With r2SCAN, we obtain for PbHg$_4$S$_5$ (lead mercury sulfide) (I4/mmm) a length of lattice vector a of 4.013 Å, a lattice parameter c of 27.58 Å, a volumetric mass density of 8.745 g/cc, an average nearest-neighbor distance ⟨d$_{NN}$⟩ of 2.714 Å, a shortest S–neighbor distance in the first coordination shell of 2.670 Å and a largest S–ligand distance in the first coordination shell of 2.869 Å.
With PBEsol, we obtain for a sheet of ZrSiTe (+2% uniaxial strain along a shortest lattice vector) a work function Φ of 4.79 eV.
With r2SCAN, we obtain for Cd$_2$Hg$_3$S$_2$Te$_3$ (Imm2) (at 6 GPa) a volume per atom of 23.4 Å³/atom.
With r2SCAN, we obtain for intermetallic CaMnAu$_2$ (Fm$\bar{3}$m) a volume per atom of 20.0 Å³/atom.
Calculations on GaIn$_3$N$_3$As (P3m1) with HSE06 yield a calculated bandgap energy of 0.00 eV.
With r²SCAN+SOC, we obtain for Li$_2$Y$_2$SiS$_6$ (Cc) an electron effective mass m* of 1.12 mₑ.
With PBEsol, we obtain for NaCuSe (sodium copper selenide) (P6$_3$/mmc) a volumetric mass density of 4.627 g/cc, an average nearest-neighbor distance ⟨d$_{NN}$⟩ of 2.614 Å, a length of lattice vector a of 4.082 Å, a lattice parameter c of 8.232 Å and a mean bond length between the Na site and its 12 nearest neighbours of 3.129 Å.
With PBEsol, we obtain for intermetallic Co$_2$CuAl$_4$ (I4/mmm) a volume per atom of 13.3 Å³/atom.
With optPBE-vdW, we obtain for BeZnGe$_2$As$_4$ (I$\bar{4}$2m) a calculated bandgap energy of 0.00 eV.
Calculations on NiPtCu6 (P4/mmm) with r2SCAN yield a mean density of states in a window of roughly ±0.2 eV centred on E$_F$ of 0.465 states/eV per atom.
With AM05, we obtain for intermetallic MgCdY$_6$Al$_4$ (P4/mmm) a calculated bandgap energy of 0.00 eV.
With rev-vdW-DF2, we obtain for Al$_2$SSe$_2$ (P$\bar{3}$m1) an orientationally averaged effective hole mass (harmonic average) of 0.367 mₑ.
Calculations on Ga$_2$Al$_2$NP$_3$ (Cm) ((100) biaxial strain, ε = -1%) with LDA yield a calculated E$_g$ (direct) of 0.320 eV.
With PBEsol, we obtain for BaEuCu$_2$Se$_2$F$_2$ (P4mm) ((001) biaxial strain, ε = -1%) a largest local magnetic moment (spin contribution) of 6.621 μ_B, an elastic strain energy of 1.223 meV/atom and an average in-plane stress (tensile positive) of -0.956 GPa.
With rVV10, we obtain for C$_4$H$_{12}$Br$_6$O$_4$Ta$_2$ (P$\bar{1}$) ((001) biaxial strain, ε = -1.5%) (remark: doubtful) an electron effective mass m* of 5.51 mₑ.
With GAM, we obtain for intermetallic LaAu$_2$Hg$_2$ (I4/mmm) a formation energy from the elements of -0.13 eV/atom.
Calculations on intermetallic Zr$_2$PdZn (Fm$\bar{3}$m) with WC yield a mean density of states in a window of roughly ±0.2 eV centred on E$_F$ of 1.375 states/eV per atom and an average Fermi velocity of 2.762 10⁵ m/s.
With HSE06, we obtain for Cs$_2$TeAt$_6$ (I4/m) (with the lattice vectors of Rb$_2$TeAt$_6$) an electron effective mass m* of 0.25 mₑ.
With r²SCAN+D3(BJ), we obtain for Ge2H2Cl4 (P21/c) a mean first-shell distance at the Ge site of 1.516 Å.
With r2SCAN, we obtain for Mg$_3$P$_2$O$_8$ (Cmce) an electron effective mass m* of 0.44 mₑ.
Calculations on CuBi$_3$O$_6$ (copper bismuth oxide) (P2/m) with HSE06 yield a calculated bandgap energy of 1.44 eV.
Calculations on Y2PdSi (P21/m) with PBEsol yield a mean density of states in a window of roughly ±0.2 eV centred on E$_F$ of 0.553 states/eV per atom.
Calculations on Ag$_5$F$_4$I (I4/m) ((001) biaxial strain, ε = +0.75%) with HSE06 yield a length of lattice vector a of 8.158 Å, a lattice parameter c of 5.454 Å, a volumetric mass density of 6.791 g/cc, an average nearest-neighbor distance ⟨d$_{NN}$⟩ of 2.371 Å, a shortest I–neighbor distance in the first coordination shell of 2.727 Å and a largest I–ligand distance in the first coordination shell of 2.836 Å.
Calculations on SnGe2SeTe2 (Cm) (+1.5% uniaxial strain along [010], other dimensions held) with LDA yield a calculated E$_g$ (direct) of 0.343 eV.
With LDA, we obtain for H5NCl2 (Imm2) (+1.8% shear strain between [010] and [001]) a calculated bandgap energy of 5.15 eV.
With r2SCAN, we obtain for tetragonal tungsten(VI) oxide (P4/ncc) (+1.5% [001] uniaxial strain) an optical transition energy (median) of 5.230 eV, an elastic strain energy of 1.215 meV/atom and an axial stress under uniaxial loading (tensile positive) of 2.110 GPa.
Calculations on YFeIrSi$_2$ (yttrium iron iridium silicide) (I$\bar{4}$m2) with HSE06 yield a lowest optical phonon frequency at Γ (imaginary shown as negative) of 151.9 cm^-1.
With r²SCAN+D3(BJ), we obtain for antimony(III) telluride (P2$_1$/m) an orientationally averaged effective hole mass (harmonic average) of 0.459 mₑ and an optical transition energy (median) of 1.603 eV. In experiments on Sb2Te3 (trigonal, R-3m), the hole mass is 0.34 m_e (density-of-states).
Calculations on wolframite-type gallium tantalate (P2/c) ((010) biaxial strain, ε = +1%) with r2SCAN yield a calculated E$_g$ (direct) of 4.221 eV.
Calculations on SLAO (I4mm) with r2SCAN yield a static relative permittivity of 19.7. Experimentally, SrLaAlO4 (tetragonal, K2NiF4 type, I4/mmm) has a static permittivity of 16.7 (one of two listed values).
With PBEsol, we obtain for MnAg9Au2 (P4/mmm) a mean density of states in a window of roughly ±0.4 eV centred on E$_F$ of 0.351 states/eV per atom, a spin polarisation of the electronic states near the Fermi level of -29.69 %, a largest local magnetic moment (spin contribution) of 3.976 μ_B, a MAE (positive for easy axis) of -0.043 meV/atom, a MCA energy density (+ easy axis, − easy plane) of -0.416 MJ/m³ and a m$_L$ (most magnetic element) of 0.001 μ_B.
Calculations on AgCuZnSiTe$_4$ (I$\bar{4}$) with AM05 yield a c$_{44}$ of 25.02 GPa, a Poisson's ratio (Voigt–Reuss–Hill average) of 0.332, an isotropic aggregate V$_P$ of 3.649 km/s, a S-wave velocity of the polycrystalline material of 1.832 km/s and a Θ$_D$ (elastic) of 200.4 K.